Simulation summary

| compound | symmetry | system | method | ΔEf [eV] |
|---|---|---|---|---|
| rhombohedral In4Ga3N7 | No. 160 | neutral Vac_N (site 5 of 7), 42-atom cell, chemical potentials of the pure elements | DFT (PBEsol) | 1.28 |